First-principles data

Zr₂InN (space group P6₃/mmc), fluorine at the nitrogen position (F_N), sublattice concentration 1/8
functional: r²SCAN+SOC
near-Fermi-level density of states (DOS, window half-width ≈ 0.4 eV): 0.425 states/eV per atom

ZrCr₂Al₄ (space group I4/mmm), neutral aluminum antisite on the chromium site (Al_Cr), 28-atom supercell
functional: OFR2
near-Fermi-level density of states (DOS, window half-width ≈ 0.4 eV): 0.671 states/eV per atom

SrMg6In6 (space group C2/m), neutral Mg vacancy (site 2 of 2), 26-atom cell
functional: GGA-PBEsol
near-Fermi-level density of states (DOS, window half-width ≈ 0.4 eV): 0.430 states/eV per atom

distrontium copper trioxide (Sr₂CuO₃) (space group Immm), tantalum at the copper position (Ta_Cu), sublattice concentration 1/5
functional: r²SCAN
near-Fermi-level density of states (DOS, window half-width ≈ 0.4 eV): 0.158 states/eV per atom

MgPtAl₅ (space group P4/mmm)
functional: BEEF-vdW
near-Fermi-level density of states (DOS, window half-width ≈ 0.4 eV): 0.336 states/eV per atom

Ag₃Cu₂ (space group P4mm)
functional: GGA-PBEsol
near-Fermi-level density of states (DOS, window half-width ≈ 0.4 eV): 0.282 states/eV per atom

TaMnTe₂, neutral vacancy on the tellurium sublattice (V_Te) (4-fold site) in a sheet, 32-atom supercell
functional: HSE06
near-Fermi-level density of states (DOS, window half-width ≈ 0.4 eV): 0.275 states/eV per atom
spin polarization near the Fermi level: -9.51 %
highest spin moment of any atom: 3.549 Bohr magnetons

Sc2Zn2Sn (space group P4/mbm)
functional: r²SCAN
near-Fermi-level density of states (DOS, window half-width ≈ 0.4 eV): 0.455 states/eV per atom

ordered Sn₀.₅Si₁.₅GeC (space group P3m1), neutral vacancy on the tin sublattice (V_Sn) (site 2 of 2), 48-atom supercell
functional: HSE06
near-Fermi-level density of states (DOS, window half-width ≈ 0.4 eV): 0.119 states/eV per atom

Nb5Ga4 (space group P63/mcm), In substituting for Ga (9-fold site), 1 in 16
functional: MS0
near-Fermi-level density of states (DOS, window half-width ≈ 0.4 eV): 0.470 states/eV per atom

Ca₃LaNi₈ (space group R3m), neutral vacancy on the nickel sublattice (V_Ni) (site 1 of 4), 36-atom supercell
functional: GGA-PBEsol
near-Fermi-level density of states (DOS, window half-width ≈ 0.4 eV): 0.774 states/eV per atom

ordered SnSi₂.₅Ge₁.₅C₂ (space group P1), neutral vacancy on the carbon sublattice (V_C) (site 4 of 4), 28-atom supercell
functional: HISS
near-Fermi-level density of states (DOS, window half-width ≈ 0.4 eV): 0.118 states/eV per atom

Co₂AgAl₂ (space group I4/mmm)
functional: r²SCAN
near-Fermi-level density of states (DOS, window half-width ≈ 0.4 eV): 0.577 states/eV per atom
spin polarization near the Fermi level: -49.94 %
highest spin moment of any atom: 1.453 Bohr magnetons

YHfIr₂ (space group P4/mmm)
functional: r²SCAN
near-Fermi-level density of states (DOS, window half-width ≈ 0.4 eV): 0.594 states/eV per atom

delta′-niobium(III) nitride, lead at the niobium position (Pb_Nb), sublattice concentration 1/18
functional: mBEEF
near-Fermi-level density of states (DOS, window half-width ≈ 0.4 eV): 0.245 states/eV per atom

Ca2In3 (space group Fdd2), Pb substituting for In (site 1 of 2), 1 in 18
functional: vdW-DF-cx
near-Fermi-level density of states (DOS, window half-width ≈ 0.4 eV): 0.456 states/eV per atom

BaRuIrGe₂ (space group I-4m2), neutral vacancy on the germanium sublattice (V_Ge), 25-atom supercell
functional: HSE12s
near-Fermi-level density of states (DOS, window half-width ≈ 0.4 eV): 0.340 states/eV per atom

Pu2Ir3Rh3B4 (space group P6/mmm), neutral B vacancy (next to 6 Ir), 24-atom cell
functional: HSE06
near-Fermi-level density of states (DOS, window half-width ≈ 0.4 eV): 0.283 states/eV per atom
spin polarization near the Fermi level: 39.49 %
net spin magnetic moment per cell: 21.7 Bohr magnetons
highest spin moment of any atom: 4.983 Bohr magnetons

ditungsten nitride (W₂N) (space group P6₃/mmc)
functional: TM
near-Fermi-level density of states (DOS, window half-width ≈ 0.4 eV): 0.529 states/eV per atom

Ta₂W₄CN₅ (space group P3m1)
functional: r²SCAN
near-Fermi-level density of states (DOS, window half-width ≈ 0.4 eV): 0.323 states/eV per atom

La₂Cu₃GaGe₄ (space group P-4m2), neutral copper antisite on the germanium site (Cu_Ge) (site 1 of 3), 30-atom supercell
functional: HSE06
near-Fermi-level density of states (DOS, window half-width ≈ 0.4 eV): 0.238 states/eV per atom

TiMo₃Se₂Te₆ (space group P3m1), antimony at the molybdenum position (Sb_Mo) (site 2 of 3), 16.7% Sb doping
functional: TPSS
near-Fermi-level density of states (DOS, window half-width ≈ 0.4 eV): 0.354 states/eV per atom

Cs2TaBr6 (space group Fm-3m)
functional: GGA-PBEsol
near-Fermi-level density of states (DOS, window half-width ≈ 0.4 eV): 0.749 states/eV per atom

NbMo7 (space group P4/mmm), Ti substituting for Mo (site 1 of 4), 1 in 28
functional: r²SCAN
near-Fermi-level density of states (DOS, window half-width ≈ 0.4 eV): 0.488 states/eV per atom